Simulation summary

hexagonal ordered RhZn2Ge0.5Si0.5 (P-6m2)
functional: HSE06
density of states within about 0.2 eV of the Fermi energy: 0.159 states/eV per atom

monoclinic Zr2Ti2N3 (C2/m), in the Ti2V2N3 lattice
functional: r²SCAN
density of states within about 0.2 eV of the Fermi energy: 0.346 states/eV per atom

C54 titanium digermanide (Fddd), -2% biaxial strain parallel to (100)
functional: HSE06
density of states within about 0.2 eV of the Fermi energy: 0.253 states/eV per atom
elastic strain energy: 13.30 meV per atom
mean in-plane stress σ∥ (positive = tensile): -7.258 GPa

TiIr2In (I4/mmm)
functional: r²SCAN
density of states within about 0.2 eV of the Fermi energy: 0.266 states/eV per atom
mean magnitude of the group velocity on the Fermi surface: 7.375 10⁵ m/s
bare c-axis plasma frequency ωp,c: 8.035 eV
out-of-plane (c-axis) ρλ product: 5.910 10⁻¹⁶ Ω m²

LaTaNbCu2 (I-4m2)
functional: optB88-vdW
density of states within about 0.2 eV of the Fermi energy: 1.322 states/eV per atom

cubic TaRbF3 (Pm-3m), -1.5% biaxial strain parallel to (001)
functional: r²SCAN+SOC
density of states within about 0.2 eV of the Fermi energy: 0.971 states/eV per atom
mean in-plane stress σ∥ (positive = tensile): -2.309 GPa

hexagonal Al3RhLa3Ge2 (P-62m)
functional: HSE06
density of states within about 0.2 eV of the Fermi energy: 0.227 states/eV per atom

Pt2Cu (I4/mmm)
functional: PBEsol
density of states within about 0.2 eV of the Fermi energy: 1.237 states/eV per atom
mean magnitude of the group velocity on the Fermi surface: 3.481 10⁵ m/s
direction-averaged ωp: 6.643 eV
intraband plasma energy for polarisation parallel to the basal plane: 7.170 eV
bare c-axis plasma frequency ωp,c: 5.439 eV
ρ × λ (directional average): 5.503 10⁻¹⁶ Ω m²

α-CrSr2O4 (I4/mmm)
functional: PBEsol+SOC
density of states within about 0.2 eV of the Fermi energy: 0.385 states/eV per atom
maximum local spin moment: 1.768 Bohr magnetons
largest magnitude of the atomic orbital moment μL: 0.031 Bohr magnetons

tetragonal Mg4CuIr (P4/mmm)
functional: OFR2
density of states within about 0.2 eV of the Fermi energy: 0.342 states/eV per atom

orthorhombic Al4Ni3Pt (Cmmm)
functional: r²SCAN-L
density of states within about 0.2 eV of the Fermi energy: 0.384 states/eV per atom

orthorhombic Si2Te (Cmcm)
functional: HSE06
density of states within about 0.2 eV of the Fermi energy: 0.026 states/eV per atom

rhombohedral Ga2S2Te (R3m)
functional: optB86b-vdW
density of states within about 0.2 eV of the Fermi energy: 0.264 states/eV per atom

niggliite (SnPt), -0.8% biaxial strain parallel to (11-20)
functional: revTPSS
density of states within about 0.2 eV of the Fermi energy: 0.355 states/eV per atom
mean magnitude of the group velocity on the Fermi surface: 10.11 10⁵ m/s
elastic strain energy: 1.788 meV per atom
mean in-plane stress σ∥ (positive = tensile): -1.586 GPa

tetragonal Sn2CuPdHf (I-4m2)
functional: HSE06
density of states within about 0.2 eV of the Fermi energy: 0.293 states/eV per atom

hexagonal VNbCN (P-6m2)
functional: r²SCAN+SOC
density of states within about 0.2 eV of the Fermi energy: 0.472 states/eV per atom
maximum local spin moment: 0.762 Bohr magnetons
largest magnitude of the atomic orbital moment μL: 0.024 Bohr magnetons

tetragonal CuZnV2 (P4mm)
functional: WC
density of states within about 0.2 eV of the Fermi energy: 0.995 states/eV per atom
mean magnitude of the group velocity on the Fermi surface: 3.214 10⁵ m/s

cubic SnCdRhRu (F-43m), in the RuRhZnSn lattice
functional: HSE06
density of states within about 0.2 eV of the Fermi energy: 0.228 states/eV per atom
mean magnitude of the group velocity on the Fermi surface: 9.825 10⁵ m/s

tetragonal Al2PdHf (P4/mmm)
functional: N12
density of states within about 0.2 eV of the Fermi energy: 0.412 states/eV per atom
mean magnitude of the group velocity on the Fermi surface: 6.155 10⁵ m/s

orthorhombic TaMo2TiSi4 (Pmm2), under uniaxial strain of -1.5% in the [010] direction
functional: PBEsol
density of states within about 0.2 eV of the Fermi energy: 0.493 states/eV per atom
elastic strain energy: 2.777 meV per atom
uniaxial stress (+ tensile, − compressive): -3.456 GPa

NbO-type tungsten mononitride, (001) biaxial strain, ε∥ = +2%, ε⊥ = 0
functional: LAK
density of states within about 0.2 eV of the Fermi energy: 0.249 states/eV per atom
elastic strain energy: 24.06 meV per atom
mean in-plane stress σ∥ (positive = tensile): 16.20 GPa

tetragonal Ti2CN (I4_1/amd)
functional: HSE06
density of states within about 0.2 eV of the Fermi energy: 0.237 states/eV per atom

orthorhombic AgAu5 (Cmmm), under uniaxial strain of +1% in the [010] direction
functional: BEEF-vdW
density of states within about 0.2 eV of the Fermi energy: 0.289 states/eV per atom
elastic strain energy: 0.170 meV per atom
uniaxial stress (+ tensile, − compressive): 0.405 GPa

tetragonal SnCdPb2Te4 (P4mm)
functional: r²SCAN
density of states within about 0.2 eV of the Fermi energy: 0.067 states/eV per atom